[harmonic transition-state theory on rev-vdW-DF2] reaction Ru(C2H5)Cp(CO)2* → Ru(C2H5)Cp(CO)* + CO* on Ru(10-15) precovered with 8.9 NH per nm², 1.69 nm² cell (remark: this method missed its lab check on clean surfaces' barriers; may be too fast, as any rise to the separated fragments isn't counted): log10 of the forward rate constant in s⁻¹ (200 °C) = 8.5, log10 of the forward rate constant in s⁻¹ (300 °C) = 9.4, log10 of the forward rate constant in s⁻¹ (400 °C) = 10.0, log10 of the reaction probability per collision from the gas (300 °C, if the layer doesn't block it) = 0.0
[PBEsol on r2SCAN geometries] nickel silicide Ni2Si (space group Pnma, No. 62), dissolved Cr, rich limits set by the pure elements or spontaneous vacancies, ignoring other compounds (remark: not checked against measurements): equilibrium activation energy of diffusion as an interstitial, from its most stable site (Ni-rich) = 4.54 eV, equilibrium activation energy of diffusion as an interstitial, from its most stable site (Si-rich) = 4.93 eV
[r2SCAN ΔSCF] amorphous Ga-Zn-O with Ga:Zn = 5:1, Ga atom (neighbours O at 1.87, 1.87 and 1.95 Å; H at 1.57 Å; nearest metal Ga at 3.01 Å; 1.57 Å from the defect) at an O vacancy holding two H (charge +2; as one H on metal and a hydroxyl; the missing O was bonded to 2 Ga and 1 Zn; nearest metals Ga at 1.8 Å, Ga at 2.1 Å, Zn at 2.5 Å, Ga at 2.9 Å and Ga at 3.1 Å) (remark: not checked against measurements; a learned potential made the glass; without the cell's charged background, about 0.2 eV higher per unit of positive charge): core-level Ga 2p binding-energy shift (relative to its element's mean in the defect-free film) = 0.52 eV
[ωB97M-V/C-PCM//B3LYP-D4 with no outer waters] half-reaction [TiF3(OH)(H2O)2](aq) + H⁺(aq) + e⁻ ⇌ [TiF3(H2O)3](aq) (remark: the same calculation in ωB97M-V/SMD missed its lab check): standard reduction potential vs SHE = -0.11 V
[DLPNO-CCSD(T)/CBS//B3LYP-D4 plus ωB97M-V/SMD solvation with no outer waters and a literature proton hydration energy] dissociation of [Co(C2HO4)(H2O)5]²⁺ into [Co(C2O4)(H2O)4]⁺, H2O and H⁺ in water, ligand, in any protonation state: oxalate (remark: the same calculation in ωB97M-V/SMD missed its lab check; the method's mean absolute error on like measurements is 4.4 log units; a large T1 diagnostic): pKa at 25 °C = -15.5
[LAK on r2SCAN geometries] amorphous In-Zn-O with In:Zn = 2:1, O atom (bonded to 2 In and 1 Zn; 3.25 Å from the defect) at an O vacancy holding one H (charge +1; as H on metal; the missing O was bonded to 1 In and 2 Zn; nearest metals Zn at 1.9 Å, In at 1.9 Å, Zn at 2.4 Å, In at 3.4 Å and In at 3.5 Å) (remark: such values missed their lab check; a learned potential made the glass): quadrupole coupling C_Q of ¹⁷O = 4.13 MHz
[r2SCAN+rVV10] β-Si3N4(0001) with surface group densities of 6.0 nm⁻² for NH2 and 6.0 nm⁻² for NH, etch step (*N)2(*NH)SnF + HCl(g) → (*N)2SnClF···*NH2 (HCl adding across the Sn-N back bond (to *NH); Sn in place of the reacting Si atom), 1.50 nm² cell: length of the new Sn-Cl bond in the product = 2.46 Å, length of the new N-H bond in the product = 1.05 Å
[optB88-vdW on rev-vdW-DF2 geometries] bare hexagonal La2O3(0001), ordered monolayer of the amine C4H11N (R-NH2 → RNH2*, R = butyl) (remark: not checked against measurements; a small difference, which magnifies errors): reaction energy per added molecule (on going from 2.99 to 3.74 per nm², negative if favourable) = -1.1 eV, reaction energy per added molecule (on going from 3.74 to 4.99 per nm², negative if favourable) = -0.4 eV